Computed values

| formula | symmetry | system | functional | remark | surface formation energy [J m-2] |
|---|---|---|---|---|---|
| RuPtNi2Al2 (110) | P4mm | 7.9 Å film | r²SCAN+rVV10 | - | 2.23 |
| Ti3Nb2 (001) | I4/mmm | 14.5 Å film | rev-vdW-DF2 | doubtful: it includes the strain energy of another functional's geometry | 1.84 |
| Sc2Ag2C (10-11) | R-3m | 11.2 Å film | DFT-r2SCAN | doubtful: the cells may differ in a second way, such as a distortion that only some of them made, so their differences needn't come from the stated change | 1.08 |
| MgSc2Se | R-3m | (11-20) surface, 9.0 Å film | vdW-DF2 | doubtful: it includes the strain energy of another functional's geometry | 0.77 |
| Hf2TiSiC4 (11-20) | P3m1 | 8.5 Å film | HISS | doubtful: it includes the strain energy of another functional's geometry | 1.69 |
| ScBiS2 (010) | C2/c | 9.1 Å film | BEEF-vdW | doubtful: it includes the strain energy of another functional's geometry | 0.63 |
| Ag2ClF2 (001) | Fddd | 9.5 Å film | DFT-HSE06 | doubtful: it includes the strain energy of another functional's geometry | 0.08 |
| dizirconium silicide (10-10) | P-62m | 6.3 Å film | HSEsol | doubtful: it includes the strain energy of another functional's geometry | 2.36 |
| Ni8P | I4/mmm | (110) surface, 10.3 Å film | DFT-HSE06 | doubtful: it includes the strain energy of another functional's geometry | 2.05 |
| MgNd2TiO6 (010) | P21/c | 5.6 Å film | DFT-PBEsol | - | 1.12 |
| cubic mercury difluoride (110) | - | 9.8 Å film | DFT-r2SCAN | - | 0.53 |
| AgAsO3 (110) | C2/m | 8.2 Å film | HISS | doubtful: it includes the strain energy of another functional's geometry | 0.49 |